Formula, Symmetry, System, Theory, Remark, Result
(100)-oriented NiTa₂Si₂ surface, C2/m, film thickness 8.3 Å, r2SCAN, -, avg. NN distance rNN 2.395 angstrom; distance between the top and bottom atomic planes of the slab 7.588 angstrom; shortest interatomic distance d_min 2.232 angstrom
(112̄0)-oriented Sn₂Ca surface, R3̄m, film thickness 6.6 Å, r2SCAN, -, avg. NN distance rNN 2.980 angstrom; distance between the top and bottom atomic planes of the slab 4.322 angstrom; shortest interatomic distance d_min 2.839 angstrom
(101̄0)-oriented InPd₂Sr surface, R3̄m, film thickness 8.0 Å, r2SCAN, -, avg. NN distance rNN 2.755 angstrom; distance between the top and bottom atomic planes of the slab 6.274 angstrom; shortest interatomic distance d_min 2.627 angstrom
(112̄0)-oriented Pd₃Mo surface, R3̄m, film thickness 5.5 Å, r2SCAN, -, avg. NN distance rNN 2.594 angstrom; distance between the top and bottom atomic planes of the slab 4.044 angstrom; shortest interatomic distance d_min 2.426 angstrom
(112̄0)-oriented PdCo₆ surface, R3̄m, film thickness 6.3 Å, PBEsol, -, avg. NN distance rNN 2.362 angstrom; distance between the top and bottom atomic planes of the slab 5.550 angstrom; shortest interatomic distance d_min 2.307 angstrom
Co₃IrRu, -, "(010) surface slab, thickness t ≈ 7 Å (ordered-cell indices), Mn substitution at the outermost Co sites", PBEsol, doubtful, avg. NN distance rNN 2.441 angstrom; height difference Δz between the highest and lowest atoms 5.596 angstrom; substituent–host nearest-neighbor distance in the film 2.326 angstrom
Ni₅Fe₄, -, "(100) surface slab, thickness ≈ 11 Å, indexed as {110} in the underlying cubic cell, Co substituted for the outermost Fe", PBEsol, -, avg. NN distance rNN 2.400 angstrom; height difference Δz between the highest and lowest atoms 9.823 angstrom; substituent–host nearest-neighbor distance in the film 2.363 angstrom
ZrSc₂N₃, -, "(001) surface slab, thickness ≈ 10 Å, indexed as {110} in the underlying cubic cell, Y substituted for the outermost Sc", PBEsol, -, avg. NN distance rNN 2.201 angstrom; height difference Δz between the highest and lowest atoms 8.231 angstrom; substituent–host nearest-neighbor distance in the film 2.262 angstrom
(100)-oriented RuLaAsO surface, P4/nmm, film thickness 8.2 Å, r2SCAN, -, avg. NN distance rNN 2.344 angstrom; distance between the top and bottom atomic planes of the slab 6.262 angstrom; shortest interatomic distance d_min 2.290 angstrom
(111)-oriented La₆CSb₂ surface, Fm3̄m, film thickness 17.3 Å, r2SCAN, -, avg. NN distance rNN 2.749 angstrom; distance between the top and bottom atomic planes of the slab 14.67 angstrom; shortest interatomic distance d_min 2.468 angstrom
(110)-oriented AuScBaTe₃ surface, Cmcm, film thickness 4.2 Å, PBEsol, -, avg. NN distance rNN 2.791 angstrom; distance between the top and bottom atomic planes of the slab 2.874 angstrom; shortest interatomic distance d_min 2.627 angstrom
SrMgPd4Sn2, R-3m, "(11-20) surface, 9.0 Å film", r2SCAN, -, avg. NN distance rNN 2.697 angstrom; distance between the top and bottom atomic planes of the slab 7.002 angstrom; shortest interatomic distance d_min 2.573 angstrom